Simulation summary

formula	symmetry	case	theory	remark	result
CuCd₂GaS₄	Cm	electrons	r2SCAN + spin-orbit coupling	The undoped crystal's own electrons and holes change the coefficient by 10 μV/K or more up to 10¹⁸ per cm³ at 600 K and up to 10¹⁹ at 900 K, and the second set's often at heavier doping and lower temperature too. Those values hang on the gap, and on giving electrons and holes the same relaxation time. r2SCAN usually makes a gap too narrow. HSE06 gives these bands a gap of 1.13 eV	maximum power factor divided by relaxation time at 900 K with a Seebeck coefficient magnitude of at least 100 μV/K 8.5 ×10¹⁰ W/(m K² s)
rock-salt ErSb	Fm-3m	holes	r2SCAN + spin-orbit coupling	The undoped crystal's own electrons and holes change the coefficient by 10 μV/K or more up to 10²¹ per cm³ at 300 K, up to 10²¹ at 600 K and up to 10²¹ at 900 K, and the second set's often at heavier doping and lower temperature too. Those values, of which some even have their sign reversed, hang on the overlap, and on giving electrons and holes the same relaxation time. r2SCAN can close a real gap. In the DFT code and without spin-orbit coupling, HSE06 gives these bands no gap	maximum PF/τ at 300 K 0.037 ×10¹⁰ W/(m K² s); maximum PF/τ at 600 K 0.23 ×10¹⁰ W/(m K² s); maximum PF/τ at 900 K 0.66 ×10¹⁰ W/(m K² s)
behoite (Be(OH)₂)	-	holes	r2SCAN + spin-orbit coupling	-	maximum PF/τ at 300 K 14 ×10¹⁰ W/(m K² s); maximum PF/τ at 600 K 25 ×10¹⁰ W/(m K² s); maximum PF/τ at 900 K 28 ×10¹⁰ W/(m K² s)
chalcopyrite CuGaTe₂	I4̄2d	holes	r2SCAN + spin-orbit coupling	The undoped crystal's own electrons and holes change the coefficient by 10 μV/K or more up to 10¹⁹ per cm³ at 900 K, and the second set's often at heavier doping and lower temperature too. Those values hang on the gap, and on giving electrons and holes the same relaxation time. r2SCAN usually makes a gap too narrow. HSE06 gives these bands a gap of 1.18 eV	maximum PF/τ at 300 K 5.0 ×10¹⁰ W/(m K² s); maximum PF/τ at 600 K 18 ×10¹⁰ W/(m K² s); maximum PF/τ at 900 K 38 ×10¹⁰ W/(m K² s)